DFT results

* Bi2SiO5 (Cmc21), neutral O vacancy, site 8b at 0.25 0.49 0.22, O-rich: r2SCAN meta-GGA formation energy of the unrelaxed defect 4.22 eV, net moment change 0.0 Bohr magnetons
* TiRhSi (No. 62), neutral Rh vacancy (V_Rh), Rh-rich conditions: r2SCAN meta-GGA formation energy of the unrelaxed defect 3.35 eV, net moment change 0.0 Bohr magnetons
* gamma2-AuZn3, neutral Au vacancy (V_Au), Wyckoff position 2a at (0, 0, 0), Au-rich limit: r2SCAN meta-GGA formation energy of the unrelaxed defect 1.68 eV
* ferroelectric LiTaO3, neutral O vacancy (V_O), O-rich conditions: r2SCAN meta-GGA formation energy of the unrelaxed defect 7.08 eV, net moment change 0.0 Bohr magnetons